We ran r²SCAN+rVV10 on Ga4MnSe8Zn [C2] (for T = 600 K) and found that its lattice thermal conductivity along the a axis is 2.7 W m⁻¹ K⁻¹, its lattice contribution to the b-axis thermal conductivity is 3.6 W m⁻¹ K⁻¹ and its c-axis lattice thermal conductivity is 2.5 W m⁻¹ K⁻¹.
We ran r²SCAN on Cd4Al6O12Te [I-43m] and found that its second-order elastic constant C11 is 140 GPa, its second-order elastic constant C12 is 90.8 GPa and its second-order elastic constant C44 is 41.3 GPa.
When CdNa2S4Sn [I-4] is calculated with r²SCAN+rVV10 (remark: without LO-TO splitting), the top zone-centre optical mode is 356 cm-1.
In experiments on SrTa2O6 (Pnma), the band gap is 4.4 eV (orthorhombic). We ran r²SCAN on strontium metatantalate [Pnma] and found that its computed min. direct gap is 3.83 eV and its computed Eg (with SOC) is 3.80 eV.